[r2SCAN+rVV10//rev-vdW-DF2] N2H4* → NH2NH* + H* on Ir(111) at a MeCp precoverage of 1.2 nm⁻², 1.61 nm² surface supercell (remark: the same calculation in rev-vdW-DF2 missed its lab check on clean surfaces' barriers): activation barrier from the adsorbed reactant = 0.71 eV, reverse activation barrier from the separately adsorbed products = 1.04 eV
[GGA-PBEsol] otherwise H-covered Si(001)-2×1, band of the Si-Si stretch of SiH3 bonded to Si (mixed with the motion of the slab's own bonds; one mode per cell) at the reacting site after the step Si2H6(g) → SiH3* + SiH3* (at neighbouring atoms of two dimers in one row (bare Si and bare Ge)), 2.4 nm² cell (remark: the product may have lower forms; less sure, as it couples to atoms that were held): harmonic wavenumber = 453 cm-1
[ωB97M-V/SMD//B3LYP-D4] the aqueous oxidation of the Si-H bond of Si(SiH3)2F-H (a cluster model of silicon) by peracetic acid, 3 further explicit waters, etchant at 1 mol/L, multistep oxidation (remark: this method missed its lab check): electronic energy of the reactant complex relative to the separated reactants = -31.8 kJ/mol, electronic energy of the first transition state relative to the separated reactants (Si-O forms and 2 H transfers) = -11.5 kJ/mol, electronic energy of the intermediate relative to the separated reactants (adduct) = -17.7 kJ/mol, electronic energy of the second transition state relative to the separated reactants (H-O forms, Si-H breaks, O-O breaks and H transfer) = 32.7 kJ/mol, electronic energy of the product complex relative to the separated reactants = -484.7 kJ/mol
[ωB97M-V//ωB97X-D3(BJ)] gaseous Ta(NMe2), name: (dimethylamido)tantalum (remark: not a one-electron transition, so may not be a spectrum's first strong band): Ta 6s share of the orbital emptied by vertical ionization = 81 %, Ta 5d share of the orbital emptied by vertical ionization = 15 %, root-mean-square radius of the orbital emptied by vertical ionization = 1.9 Å
[ωB97X-D3(BJ)] the product complex of the gas-phase reaction Al(CH3CH(CH3)O)(CH3)2 + SiH(NH2)3 → AlH(CH3CH(CH3)O)(CH3) + Si(CH3)(NH2)3, singlet; second reactant: a molecular model of a hydride on nitride; surface modeled: silicon nitride: entropy at 298 K and 1 bar relative to the separated reactants = -208.6 J/(mol K), Al-N distance (additional bond between the two reactants) = 2.02 Å, Al-N Mayer bond order (additional bond between the two reactants) = 0.56, total Hirshfeld charge on the first reactant's atoms = -0.14 e
[optB88-vdW//rev-vdW-DF2] the reaction SiOC(CH3)(CHC(CH3)(O))* → acac* + Si* on Si-terminated PtSi(011) (axes b < a < c), acac: acetylacetonate (remark: the same calculation in rev-vdW-DF2 missed its lab check; the barrier may be too low, as DFT didn't follow the whole path; a much lower path may exist): activation barrier from the adsorbed reactant = 1.39 eV
[r2SCAN+rVV10//rev-vdW-DF2] CHCHO(ads) → HCO(ads) + CH(ads) on W(110) (remark: the same calculation in rev-vdW-DF2 missed its lab check): activation barrier from the adsorbed reactant = 0.61 eV
[r²SCAN] 4H-silicon carbide, (C_i–P_Si) defect complex, 4H polytype, charge +1, Cs symmetry, local vibrational mode: the 4th highest of 4, in a phonon gap (remark: its lab check passed, but had no case like this; the ground state's spin is unsure): isotope shift of the harmonic wavenumber (¹³C in place of ¹²C at the defect's C) = -4.6 cm-1
[optB88-vdW//rev-vdW-DF2] the reaction Rh(CO)* → Rh* + CO* on Rh(111) precovered with 9.9 AlCl per nm², 1.01 nm² cell (remark: the same calculation in rev-vdW-DF2 missed its lab check on clean surfaces' barriers; the surface itself rearranges; the layer rearranges into a higher form than its reference, and a lower one may exist): activation barrier from the adsorbed reactant = 1.38 eV
[ωB97M-V/SMD//B3LYP-D4 with no outer waters] ligand substitution in aqueous medium ([WO2(OH)2(H2O)2] + C4H6O5 ⇄ [WO(C4H4O5)(OH)2] + 3 H2O), ligand, in any protonation state: L-malate (remark: not checked against measurements, and ωB97M-V/SMD's mean absolute error on binding constants is 8.1 log units): log10 of the equilibrium constant at 25 °C = 5.9, standard Gibbs energy of reaction at 25 °C = -33.4 kJ/mol
[HSE06 ΔSCF on r2SCAN+rVV10 geometries] surface-hydroxylated m-HfO2(-111) (2.3 OH_t and 2.3 OH_br per nm²), F atom (bonded to C, and to Hf of the surface) of intact adsorbed hexafluoroacetylacetone (enol), coverage 0.76 × 10¹⁴ cm⁻² (remark: its lab check passed, but had no case like this; at best metastable, as a reacted form is lower; a bond of the surface opens): core-level F 1s binding energy (from the vacuum level of the adsorbate-free surface, calibrated to one measured line) = 693.06 eV
[transition-state theory on r2SCAN+rVV10 (no better than guessing on published processes)] bare Ru(0001) versus methylated amorphous SiO2 (a model of SiOCH), with 2.8 Si-CH3 and 1.4 OH per nm², initial uptake of tricarbonyl(trimethylenemethane)ruthenium after the inhibitor bis(dimethylamino)dimethylsilane (100 Pa; a full layer wherever it stays), precursor at 10 Pa (remark: this method missed its lab check on sticking probabilities; first steps on ideal surfaces, not a film's selectivity; one patch of a glass that a learned potential made; the limits are for a further step that takes 1 s or no time; the slab may have a lower form; this approach missed its lab check on selectivity; uptake on Ru(0001) may be too high; uptake on SiOCH may be too high): lower limit of log10 of the uptake rate on Ru(0001) over that on SiOCH (150 °C) = 12.1, upper limit of log10 of the uptake rate on Ru(0001) over that on SiOCH (150 °C) = 13.3
[ωB97M-V//ωB97X-D3(BJ)] GeO + F⁺ dissociation channel of isolated GeOF⁺ (remark: not checked against measurements): dissociation energy at 0 K = 9.66 eV
[B2GP-PLYP-D3(BJ)//ωB97X-D3(BJ)] gas-phase dissociative electron attachment e⁻ + MgMeCl → MgMe⁻ + Cl (remark: not checked against measurements): thermochemical threshold energy at 0 K = 4.06 eV
[B2GP-PLYP-D3(BJ)//ωB97X-D3(BJ)] gaseous TiCl, name: titanium monochloride: vertical ionization energy = 7.00 eV
[B2GP-PLYP-D3(BJ)//ωB97X-D3(BJ)] gas-phase dissociation GeCl3(Me-amd) → GeCl3 + Me-amd, Me-amd: N,N'-dimethylacetamidinato (remark: not checked against measurements): bond dissociation energy at 0 K = 3.54 eV
[optB88-vdW on rev-vdW-DF2 geometries] bare Au(111) surface, ordered monolayer of the phosphonic acid C12H27O3P (R-PO(OH)2 → RPO3H* + ½ H2, R = dodecyl), 4.58 molecules/nm², 1 per cell (remark: not checked against measurements; noisy by about 0.05 eV; without the herringbone reconstruction): work function of the uncoated surface = 5.48 eV
[HSE06 on r2SCAN geometries] amorphous multicomponent oxide with In, Ga and Zn cations in a mole ratio of 1:1:4, Ga atom (bonded to 4 O; 3.73 Å from the defect) at an O vacancy (charge +2; the missing O was bonded to 1 In, 1 Ga and 2 Zn; nearest metals Ga at 2.0 Å, Zn at 2.1 Å, Zn at 2.6 Å, In at 2.7 Å and Zn at 3.2 Å) (remark: such values missed their lab check; a learned potential made the glass; includes a lasting rearrangement of the glass): quadrupole coupling C_Q of ⁷¹Ga = 9.6 MHz
[r2SCAN+rVV10] hydrogenated amorphous silicon carbonitride (a-SiCN:H, 39 at.% H, Si36N22C28H54 cell), reaction Si-N + HBr → Si-Br + H-N of one molecule with one Si-N bond, one typical 1.77 Å Si–N bond, bonded neighbours: 3 N and 1 C for the target Si, 3 Si for the outgoing N, whose back-bonds lie at 118° and 122° to the bond (remark: barely checked against measurements; the glass is a bond-switching model; probably about 0.2 eV too low, to judge by coupled cluster on molecules; the highest of 2 saddles; the molecule is no longer intact at the start): activation barrier (from the molecule's lowest state beside the bond) = 0.85 eV
[PBE0-D3(BJ)/SMD//B3LYP-D4 with no outer waters and a literature proton hydration energy] aqueous-phase conversion of [WOCl(OH)2(H2O)2] to [WOCl2(OH)(H2O)2] with uptake of Cl⁻ and H⁺ and release of H2O (remark: not checked against measurements, and ωB97M-V/SMD's mean absolute error on binding constants is 8.1 log units): log10 of the equilibrium constant at 25 °C = 8.1
[r²SCAN] an O dangling bond (backed by one Si) near the interface of SiO2 on Si0.75Ge0.25(001) strained to Si, 5.3 Å into the amorphous SiO2 from interface 1, total charge 0, reaction: O-H + H′2 → O-H′ + HH′ (remark: one path at one site in one model; the reactants have a lower arrangement; the same calculation in HSE06 missed its lab check): energy of the initial state relative to the neutral passivated site alone and H2 in the gas = 0.14 eV
[HSE06-D3(BJ)//r2SCAN+rVV10 with a ωB97M-V cluster correction] β-Si3N4(0001) surface with 6.0 NH2 and 6.0 NH groups per nm², etch step (*N)2(*NH)Si(NH2) + FNO(g) → (*N)2(*NH)SiF + NH2(NO)(g) (FNO replacing NH2), surface unit cell of 1.50 nm² (remark: not checked against measurements): adsorption energy before reaction (negative if bound) = -0.11 eV, reaction energy (from the separated reactants to the separated products) = -1.60 eV, reaction energy (from the separated reactants to the adsorbed products, before desorption) = -2.10 eV, desorption energy of the gaseous product = 0.51 eV
[r²SCAN] glassy InGaZnO4, O atom (bonded to 3 Ga; 2.57 Å from the defect) at an O vacancy holding two H (charge 0; as two H on metals; the missing O was bonded to 1 In, 1 Ga and 1 Zn; nearest metals Ga at 1.8 Å, Zn at 2.2 Å, In at 2.3 Å, Zn at 2.8 Å and Ga at 3.6 Å) (remark: such values missed their lab check; a learned potential made the glass; includes a lasting rearrangement of the glass): quadrupole coupling C_Q of ¹⁷O = 5.55 MHz, field-gradient asymmetry η = 0.42
[PBEsol on HSE06 geometries] wurtzite zinc(II) oxide [P6_3mc], Mn_Zn center, charge +1, spin 2, about Cs symmetry, nucleus: O with 1 Mn at 1.89 Å and 3 Zn at 2.00 to 2.06 Å, 1.89 Å from the atom with the most spin, mean of 2 alike: isotropic ¹⁷O hyperfine coupling a = -6.58 MHz, axial ¹⁷O hyperfine coupling b (A∥ = a + 2b) = 2.90 MHz, quadrupole coupling eQVzz/h of ¹⁷O = -1.64 MHz, net spin on the atom (in its Voronoi cell) = 0.080 electrons